Computed values

When Cs2CaCd2Se4 [C2/m] is calculated with B1WC, the computed Eg (direct) is 2.442 eV.

We ran HSE06 on HCdOF [No. 62] and found that its computed Eg (direct) is 3.735 eV.

We ran HISS on KCl2 [No. 12] and found that its computed Eg (direct) is 5.187 eV.

We ran LDA on Al2WO6 [No. 162] (biaxial ε∥ = -1.2%, (0001) plane) and found that its computed Eg (direct) is 2.743 eV.

We ran LDA on ordered In0.5Ga0.5BN2 [No. 121] and found that its computed Eg (direct) is 2.034 eV.

When BaTiO3 [R-3] is calculated with HSE03, the computed Eg (direct) is 4.975 eV. As measured, BaTiO3 (tetragonal, P4mm) has a smallest direct gap of 3.05 eV (single crystal, 298 K, from k^2 extrapolation, optical absorption edge).

We ran HSE06 on ordered Cd0.5Hg0.5Se [No. 160] and found that its computed Eg (direct) is 0.518 eV.

When Li2Mg2SbBi [No. 99] is calculated with LDA, the computed Eg (direct) is 0.713 eV.

When InGaPAs [R3m] (-4.5% biaxial strain in the (0001) plane) is calculated with HSE06, the computed Eg (direct) is 0.796 eV, the strain energy is 50.57 meV/atom and the mean in-plane stress (negative in compression) is -7.880 GPa.

When SrSnV2O8 [P-3m1] (-1.5% biaxial strain in the (11-20) plane) is calculated with DD-RSH-CAM, the computed Eg (direct) is 6.976 eV.

We ran HSE06 on CsZnP [No. 194] and found that its computed Eg (direct) is 1.417 eV.

When YSc2InN4 [I4/mmm] (+2% uniaxial strain along [110], other dimensions held) is calculated with r2SCAN, the computed Eg (direct) is 1.033 eV.